Calculated properties

TlAgTe (F4̄3m, No. 216); DFT-r2SCAN; magnetic moment per atom 0.00 μB per atom
ZnAlSbS (R3m); r²SCAN+rVV10; calculated density 4.19 g cm⁻³; formation energy ΔE_cp relative to the most competing phases 81 meV/atom; cohesive energy (E_coh) 3.35 eV atom⁻¹
Ba₂AcAu₃Si₃ (P6̄m2, No. 187); DFT-r2SCAN; calculated electronic band gap 0.00 eV
K₃AgW₂O₈ (C2/c, No. 15), element: O; DFT-r2SCAN; mean screening shift of the O 1s core level 1.70 eV
iron tetraphosphide (FeP₄) (C2/c, No. 15); DFT-PBE; calculated direct band gap 0.88 eV [experiment: FeP4 (monoclinic, P21/c): band gap 0.32 eV (300 K, thermal gap, twice the resistivity activation energy, resistivity vs temperature)]
Cu₃Al (I4/mmm, No. 139); DFT-r2SCAN; flat-surface solar absorptance 22 %; −ε_1/ε_2 at 800 nm 4.63; optical reflectivity at a wavelength of 800 nm 93 %; daylight transmittance at a film thickness of 10 nm 54 %; polarization contrast in reflectance at 800 nm 4 points
magnesium cyanamide (MgCN₂) (I4̄m2, No. 119); DFT-r2SCAN; calculated direct band gap 4.61 eV
Nd₂Zn₃P₄ (P6₃/mmc, No. 194); r²SCANh; cell volume per atom 21.3 Å³ per atom
Cs2GeSbAs (P-1); r²SCAN+rVV10; formation energy ΔE_cp relative to the most competing phases 18 meV/atom
Pb2BeTeO6 (Fm-3m); DFT-r2SCAN (remark: without LO-TO splitting); highest Γ-point phonon frequency 714 cm^-1
Pt₃Ga₂Al₃Si (Imm2, No. 44); DFT-r2SCAN; cell volume per atom 16.9 Å³ per atom
ThGeS (I4/mmm); r²SCAN, from the optical spectrum; plasma frequency ω_p of the free electrons 4.40 eV
TiTaOs₂ (Fm3̄m, No. 225); DFT-PBEsol; square-wire resistivity ρ (w = 8 nm, T = 300 K) 57.0 μΩ·cm
AuI (P42/ncm); r²SCAN+rVV10; calculated density 8.43 g cm⁻³; formation energy ΔE_cp relative to the most competing phases 4 meV/atom; cohesive energy (E_coh) 2.66 eV atom⁻¹ [experiment: density 8.25 g/cm³ (293 K, pycnometry), cohesive energy 501 kJ/mol (heats of formation)]
Li2Pd (P-3m1); DFT-r2SCAN; calculated electronic band gap 0.00 eV
B₂SO₆ (C2, No. 5); DFT-r2SCAN; electronic dielectric constant 2.48
SrRh₄Ga₆ (P6̄m2, No. 187); DFT-r2SCAN; cell volume per atom 16.6 Å³ per atom
scandium aluminate (ScAlO₃) (C2/m, No. 12); r²SCAN, of the electrons alone, at long wavelengths; refractive index n 1.874; linear birefringence 0.105
LiBaP (P6₃/mmc, No. 194); r²SCAN+rVV10; m*_DOS,e 1.29 m_e; effective electron mass m_n* in the direction of lowest mass 0.40 m_e; largest principal value of the conduction-band effective mass tensor 0.61 m_e; splitting between the lowest and next conduction bands at the conduction band minimum 0.32 eV; density of states effective mass of holes m_dh 0.80 m_e; effective hole mass m_h* along the direction of smallest mass 0.51 m_e
W₂CrNiB₃ (Cmcm, No. 63); r²SCAN+rVV10 (remark: the magnetic order is undecided); highest magnetic moment on any atom 0.51 μB; saturation magnetization 0.00 T; absolute value of the spin polarization at E_F 0.0 %; energy by which FM order is favored over the best competing order -2 meV per magnetic atom
NaAsSe₂ (Pm, No. 6); r²SCAN+rVV10; enthalpy of formation -0.62 eV atom⁻¹
Li₂MgBr₄ (Pmn2₁, No. 31); DFT-r2SCAN; ε_s 4.4
Cu3Se2S (Cmcm); r²SCAN+rVV10; cell volume per atom 18.2 Å³ per atom
Be2HfF8 (I-4); DFT-r2SCAN; enthalpy of formation -3.69 eV atom⁻¹
RbPb2IO6 (R3); r²SCAN+rVV10; enthalpy of formation -1.08 eV atom⁻¹
K₂NbP₂ (Ibam, No. 72); r²SCAN+rVV10 with independent particles and HSE06's gap; independent-particle electronic dielectric constant 8.60; polarization anisotropy of the absorption onset 0.77 eV; α(589 nm) 5.14 per μm
CsTeO₃ (Fm3̄m, No. 225); DFT-r2SCAN; enthalpy of formation -1.12 eV atom⁻¹
lutetium oxychloride (LuOCl) (R3̄m, No. 166); r²SCAN+D4; lowest optical phonon frequency ω_opt(Γ) 88 cm^-1; maximum phonon frequency ω_max at Γ (with NAC) 567 cm^-1; smallest eigenvalue of the total (electronic + ionic) static dielectric tensor 4.60
PbSnTe4 (P3m1), compare: mixture; DFT (LDA); LDA-calculated energy gap 0.00 eV
cesium calcium bromide (CsCaBr₃) (P6₃/mmc, No. 194); r²SCAN+rVV10; enthalpy of formation -2.23 eV atom⁻¹
Pt₂ZrIn (P6₃/mmc, No. 194); DFT-r2SCAN; magnetic moment per atom 0.00 μB per atom
Fe6CN2 (C2/m); DFT-r2SCAN; calculated electronic band gap 0.00 eV